DFT results

bulk diffusion of B in fcc Rh
functional: DFT-PBEsol
remark: the same calculation in r2SCAN missed its lab check
energy of the substitutional B above the most stable state of B there: 1.35 eV
energy of the interstitial B above the most stable state of B there: 0.00 eV